Formula, System, Theory, Remark, "Arrhenius activation energy E_a,des for desorption of the intact molecule, T = 250 °C [eV]", log10 of the molecular desorption rate constant in s⁻¹ at 150 °C, log10 of the molecular desorption rate constant in s⁻¹ at 250 °C, log10 of the molecular desorption rate constant in s⁻¹ at 350 °C
amorphous HfO2 with 6.7 OH per nm², "ZrCl4 adsorbed on a full inhibitor layer of aniline (bound by aniline + OH* → C6H6N* + H2O; 4.2 per nm²), less one molecule per cell,, 1.19 nm² cell", transition-state theory on HSE06-D3(BJ)//r2SCAN+rVV10, not checked against measurements; one patch of a glass that a learned potential made; with estimated vibrations, 1.93, -4.8, -0.4, 2.5